According to HSE, the (110) facet of TaMo (P4mm, No. 99) (9.0 Å film) has a workfunction of 4.69 eV.